Calculated properties

We ran DFT (LDA) on WSO6 (R-3, no. 148) and found that its bulk modulus is 138 GPa.

When In8N2SbPAs4 (P1, no. 1) is calculated with PET-MAD-S 1.6 (machine-learned potential), the bulk modulus is 64 GPa.